Simulation summary

We ran r²SCAN shifted to the HSE06 gap on FeP4 (iron tetraphosphide) [#14] and found that its refractive index at 589 nm in a direction 27° from the a axis is 4.13, its 589 nm refractive index for polarization 36° off the c-axis is 4.38 and its refractive index for 589 nm light polarised parallel to the b-axis is 4.54.
When Ba3O5SSc2 [#123] is calculated with r2SCAN meta-GGA, the electron effective mass in the ab plane is 0.87 m_e and the electron effective mass along c is 0.43 m_e.
When PdS8Ta4 [#194] is calculated with r2SCAN meta-GGA, the average volume per atom is 19 Å³ per atom.
We ran r²SCAN+rVV10 on AsLaSSr [#160] and found that its first-neighbor distance r(La–As) is 2.99 Å, its first-neighbor distance r(La–S) is 3.04 Å and its first-neighbor distance r(Sr–S) is 3.09 Å.
When GePtSr [#109] is calculated with r2SCAN meta-GGA, the B_0 is 82 GPa.
When RbLiYCl5 [C2/c] is calculated with r²SCAN+rVV10, the ΔE(VB1–VB2) is 0.00 eV.
When NbP (niobium phosphide) [#187] is calculated with r2SCAN meta-GGA, the average interband ε₂ between 800 and 2500 nm is 20.
When BiIr4Sn3Sr2 [#115] is calculated with r2SCAN meta-GGA, the avg. Bader vol. (Sr) is 18.7 Å³, the avg. Bader vol. (Ir) is 26.5 Å³, the avg. Bader vol. (Sn) is 20.3 Å³ and the avg. Bader vol. (Bi) is 23.2 Å³.
When CuHfMgPd [#216] is calculated with r2SCAN meta-GGA, the avg. Bader vol. (Mg) is 5.6 Å³, the avg. Bader vol. (Hf) is 14.7 Å³, the avg. Bader vol. (Pd) is 25.6 Å³ and the avg. Bader vol. (Cu) is 19.8 Å³.
When Ag4Al2Ca3 [#12] is calculated with r2SCAN meta-GGA, the ħω_p is 3.72 eV, the rms band velocity at the Fermi level is 4.86 ×10⁵ m/s, the resistivity–mean free path product (ρλ) is 19.6 ×10⁻¹⁶ Ω m², the lowest Drude plasma frequency is 2.97 eV, the ω_p,max is 4.43 eV and the figure of merit ρλ along the optimal transport axis is 13.8 ×10⁻¹⁶ Ω m².
When C11H17N5O [#2] is calculated with r²SCAN+rVV10, the conduction-band density-of-states effective mass is 16 m_e, the N_c at room temperature is 1.6e+21 cm⁻³, the spacing of the two lowest CBs is 0.10 eV, the effective mass (holes) is 14 m_e, the effective hole mass for density of states calculations is 10 m_e and the effective density of states at the valence band edge at room temperature is 8.2e+20 cm⁻³.
We ran r2SCAN meta-GGA on AlLaPd2Sn [#129] and found that its calculated E_g (with SOC) is 0.00 eV.
We ran r²SCAN shifted to the HSE06 gap on Li2N6NaNb3 [#12] and found that its calculated excess of the optical onset over the energy gap is 0.30 eV, its E_onset (direct absorption, α = 10/μm) is 2.29 eV, its direct optical absorption coefficient α at λ = 589 nm is 0.097 per μm and its maximum theoretical PV efficiency for a 0.5-micrometer-thick absorber (direct absorption only) is 16.3 %.
We ran r2SCAN meta-GGA on Co5Se8 [#216] and found that its B_0 is 70 GPa.
When Ba2Ga4InPt3 [#115] is calculated with r2SCAN meta-GGA, the σ_abs/V for a small spherical nanoparticle in water at λ = 400–700 nm is 23 μm²/μm³ and the σ_abs/V for a small spherical nanoparticle in water at λ = 700–1350 nm is 5.5 μm²/μm³.
We ran r²SCAN+U on GaO8V3 [#8] and found that its hole effective mass along [010] is 2.4 m_e, its m_h* (3° from a) is 2.7 m_e and its hole mass 3° off the ab-plane normal is 12 m_e.
We ran r2SCAN meta-GGA on LaRhPtIn [P-6m2] and found that its average volume per atom is 22 Å³ per atom.
We ran r²SCAN+rVV10 on GaHSe [#8] and found that its m_e* is 0.55 m_e.
We ran r2SCAN meta-GGA on La4MgIn [C2/m] and found that its elastic constant C11 is 40.9 GPa, its elastic constant C12 is 32.2 GPa, its elastic constant C13 is 9.1 GPa, its elastic constant C22 is 44.3 GPa, its elastic constant C23 is 36.8 GPa and its elastic constant C33 is 50.9 GPa.
When AgGeSnTe3 [#11] is calculated with r²SCAN+rVV10, the N(E_F) including spin-orbit coupling is 0.29 per eV per atom.
When AlAu4Sn5 [#12] is calculated with r2SCAN meta-GGA, the ε″ (interband, 0.5 eV) is 126, the ε″ (interband, 0.75 eV) is 71, the ε″ (interband, 1 eV) is 55, the ε″ (interband, 1.25 eV) is 40, the ε″ (interband, 1.5 eV) is 31 and the ε″ (interband, 2 eV) is 22.
We ran r2SCAN meta-GGA on MgPd2Si2Sr [#164] and found that its average volume per atom is 19 Å³ per atom.
When MgFe3(P2O7)2 [P21/c] is calculated with r²SCAN+U, the avg. Bader vol. (Mg) is 5.6 Å³, the avg. Bader vol. (Fe) is 9.7 Å³, the avg. Bader vol. (P) is 2.8 Å³ and the avg. Bader vol. (O) is 13.8 Å³.
We ran r2SCAN meta-GGA on Co2S3 (cobalt sesquisulfide) [#11] and found that its calculated direct gap E_g^dir is 0.46 eV.
When BiRuTe [P21/c] is calculated with r2SCAN meta-GGA, the n(Bi 6s) per atom summed over filled states is 1.8, the Bi 6s-band center vs. VBM (occupied states) is -10.85 eV, the n(Bi 6p) per atom summed over filled states is 3.1, the Bi 6p-band center vs. VBM (occupied states) is -2.81 eV, the n(Ru 4d) per atom summed over filled states is 7.5 and the Ru 4d-band center vs. VBM (occupied states) is -2.12 eV.
When MoTa3W [#12] is calculated with r2SCAN meta-GGA, the bare Drude plasma energy is 6.02 eV, the minimum unscreened plasma energy over polarizations is 5.60 eV, the Q_LSP (−ε′/ε″) at 633 nm is 0.02, the opaque-surface solar absorptance α_sol is 36 %, the visible light transmission (VLT) through a 10 nm film is 21 % and the average interband ε₂ between 800 and 2500 nm is 36.
When ClCs2F6Ta [#12] is calculated with r2SCAN meta-GGA, the first-neighbor distance r(Ta–F) is 1.90 Å, the first-neighbor distance r(Cs–F) is 3.17 Å and the first-neighbor distance r(Cs–Cl) is 3.56 Å.
We ran r2SCAN meta-GGA on Ir2Zn3Zr3 [#189] and found that its ε″ (interband, 0.5 eV) is 91, its ε″ (interband, 0.75 eV) is 81, its ε″ (interband, 1 eV) is 56, its ε″ (interband, 1.25 eV) is 34, its ε″ (interband, 1.5 eV) is 25 and its ε″ (interband, 2 eV) is 19.
We ran r2SCAN meta-GGA on Cu2ScO4 [I41/a] and found that its valence-band separation E_v1 − E_v2 within the VBM spin channel is 0.07 eV.
We ran r2SCAN meta-GGA on BrLi3S3Te [#160] and found that its formation energy is -1.0 eV atom⁻¹.
We ran r2SCAN meta-GGA on AgBaMg4 [#51] and found that its avg. Bader vol. (Ba) is 33.3 Å³, its avg. Bader vol. (Mg) is 19.5 Å³ and its avg. Bader vol. (Ag) is 55.5 Å³.
We ran r2SCAN meta-GGA on MgPdY4Zn2 [#166] and found that its formation energy is -0.4 eV atom⁻¹.